Computed values

[GGA-PBEsol] Gd3ScO (space group Pm-3m), at 3 GPa (remark: not the ground state): cell volume per atom = 21.6 Å³ per atom